α-cristobalite SiO2(101) slab bearing 4.9 single silanols (≡Si-OH) per square nanometer of surface, band of the symmetric N-C stretch of CH3 bonded to N (3 modes per cell) at the reacting site after the step Zn-O-H* + Hf(NMe2)4 → Zn-O-Hf(NMe2)3* + HNMe2 (earlier: ZnMe2 binds at O-H and loses Me as CH4, then H2O replaces the grafted group's Me with OH, releasing CH4), A_cell = 1.6 nm² by r2SCAN+rVV10 (remark: such values missed their lab check in r2SCAN+rVV10; the product may have lower forms) => ω_harm (intensity-weighted mean) 962 cm^-1, harmonic frequency with H replaced by D 829 cm^-1
hydroxyl-terminated monoclinic HfO2(-111) with 2.3 terminal and 2.3 bridged OH per nm², band of the torsion of OH bonded to Hf (mixed with the motion of the slab's own bonds; one mode per cell) at the reacting site before the step O-H* + Si2Cl6 → O-Si(SiCl3)Cl2* + HCl (SiCl3 = trichlorosilyl), A_cell = 1.3 nm² by r2SCAN+rVV10 (remark: such values missed their lab check in r2SCAN+rVV10; less sure, as it couples to atoms that were held) => harmonic wavenumber 552 cm^-1
hydrogen-terminated silicon (100)-(2×1) with one hydrogen atom at each end of every dimer, band of the skeletal bend at CH bonded to two C and Ru (mixed with the skeletal bend at Ru bonded to five C and two Si; bend of CH bonded to two C and Ru; the higher in wavenumber of 2 such; one mode per cell) at the reacting site after the step Si-H* + Ru(EtCp)(dmpd) → Si-Ru(EtCp)* + Hdmpd (dmpd = 2,4-dimethylpentadienyl), A_cell = 1.2 nm² by rev-vdW-DF2 (remark: the product may have lower forms) => harmonic wavenumber 804 cm^-1
pristine (010) face of beta-Ga2O3, band of the Hf-Cl stretch of Cl bonded to Hf (one mode per cell) at the reacting site after the step HfCl4 → HfCl3* + Cl*, A_cell = 1.4 nm² by r2SCAN+rVV10 (remark: such values missed their lab check in r2SCAN+rVV10; other bonds also changed, which the equation doesn't show; the product may have lower forms) => harmonic wavenumber 394 cm^-1
OH-terminated amorphous Al2O3 (7.2 OH nm⁻²), band of the bend of OH bonded to three Al (the higher in wavenumber of 2 such; one mode per cell) at the reacting site before the step O-H* + HfCl4 → O-HfCl3* + HCl, A_cell = 1.1 nm² by rev-vdW-DF2 (remark: such values missed their lab check in r2SCAN+rVV10; one small patch, and a learned potential made the glass; other bonds also changed, which the equation doesn't show) => harmonic wavenumber 1375 cm^-1
Ge(100)-(2×1), with one H on each dimer atom, band of the rock of CH3 bonded to C (mixed with the rock of CH3 bonded to N; C-C stretch of CH3 bonded to C; the highest in wavenumber of 3 such; 2 modes per cell) at the reacting site after the step Ge-H* + Hf(NEtMe)4 → Ge-Hf(NEtMe)3* + HNEtMe, 1.3 nm² cell by PBEsol (remark: the product may have lower forms) => ω_harm (intensity-weighted mean) 1054 cm^-1
m-O2Zr, silicon–strontium defect pair (Si_{Zr}–Sr_{Zr}), charge -2, C1 symmetry, local vibrational mode: the 3rd highest of 3, mainly a stretch of O-Si by PBEsol at r2SCAN's lattice (remark: its lab check passed, but had no case like this; the structure may be metastable in r2SCAN) => harmonic wavenumber 835 cm^-1
amorphous InGaZnO4 with 6.9 OH per nm², band of the Si-H stretch of SiH3 bonded to O (the 2nd highest in wavenumber of 3 such; one mode per cell) at the reacting site after the step O-H* + SiH3(NiPr2) → O-SiH3* + HNiPr2, 1.2 nm² cell by r2SCAN+rVV10 (remark: such values missed their lab check in r2SCAN+rVV10; one small patch, and a learned potential made the glass; the product may have lower forms) => harmonic wavenumber 2166 cm^-1, anharmonic vibrational frequency in the Morse approximation 2089 cm^-1, harmonic frequency with H replaced by D 1555 cm^-1
bare Pt(111), band of the antisymmetric Pt-O stretch of O bonded to three Pt (2 modes per cell) at the reacting site after the step RuO4 → RuO3* + O*, 1.1 nm² cell by rev-vdW-DF2 (remark: such values missed their lab check in r2SCAN+rVV10; the product may have lower forms) => ω_harm (intensity-weighted mean) 377 cm^-1
β-Si3N4(0001) (NH2: 6.0 nm⁻², NH: 6.0 nm⁻²), band of the symmetric N-H stretch of weakly hydrogen-bonded NH2 bonded to Hf and Si (one mode per cell) at the reacting site after the step N-H* + Hf(NMe2)4 → N-Hf(NMe2)3* + HNMe2, A_cell = 1.5 nm² by PBEsol (remark: such values missed their lab check in r2SCAN+rVV10; the product may have lower forms) => harmonic wavenumber 3353 cm^-1
pristine Al(111), band of the antisymmetric N-C stretch of CH3 bonded to N (mixed with the rock of CH3 bonded to N; the lower in wavenumber of 2 such; one mode per cell) at the reacting site after the step SiMe3* → SiMe2* + Me* (earlier: SiMe3(NMe2) dissociates at its bond to NMe2), A_cell = 1.1 nm² by PBEsol (remark: such values missed their lab check in r2SCAN+rVV10; the product may have lower forms) => harmonic wavenumber 1012 cm^-1
zincite (OZn), silver–silicon defect pair (Ag_{Zn}–Si_{Zn}), charge +2, C1 symmetry, local vibrational mode: the 3rd highest of 4 by HSE06 at r2SCAN's lattice (remark: its lab check passed, but had no case like this) => harmonic wavenumber 828 cm^-1